When the Ba-Rh-Pb compound BaRh3Pb6 [Cmcm, orthorhombic] (DFT-r2SCAN optimised structure, c_0 < a_0 < b_0) is calculated with r²SCAN + Boltzmann transport with a constant relaxation time (remark: this method missed its lab check on Hall coefficients for a constant mean free path; the mean Hall coefficient's sign depends on the scattering that is assumed; so anisotropic that a polycrystal's value can lie far from the mean), the ordinary Hall coefficient R_0 at 295 K in a weak field parallel to a (negative for electron-like carriers) is 3.11 ×10⁻¹⁰ m³/C, the ordinary low-field Hall coefficient R_H for B ∥ b at 295 K (negative for electrons) is 4.42 ×10⁻¹⁰ m³/C, the ordinary weak-field Hall coefficient at 295 K with the field along the c axis (negative for electron-like carriers) is 4.22 ×10⁻¹⁰ m³/C and the directionally averaged low-field Hall coefficient R_0 at T = 295 K is 3.92 ×10⁻¹⁰ m³/C.
When the reaction OH(surface) + HCl(g) → Cl(surface) + H2O(g) on hydroxylated MgO(111) (13.1 bridging OH/nm²) after OH → Cl exchange at 6.6 sites per nm² (cell area 0.92 nm²) is calculated with RPBE//r²SCAN+rVV10 (remark: not checked against measurements), the cumulative average reaction energy up to this coverage, starting from zero is 0.28 eV and the coverage-averaged reaction energy, 3.3 nm⁻² → this coverage is 0.67 eV.